We ran r²SCAN+rVV10 on ZnSrOTe(1 0 0) surface (space group #36) (8.5 Å film) (remark: doubtful: it includes the strain energy of another functional's geometry) and found that its γ_surf is 0.56 J/m². When cobalt replacing tin in ζ′-SnAu5 (1 in 4) is calculated with PBEsol (remark: doubtful), the average DOS within approximately ±0.4 eV of the Fermi level is 0.469 states/eV per atom.